Simulation summary

hexagonal TiW2NbSe8 (space group P-6m2, hexagonal), In_W defect, with 12.5% indium by rVV10 -> density of electronic states g(E) within roughly 0.4 eV on either side of the Fermi level 0.533 states/eV per atom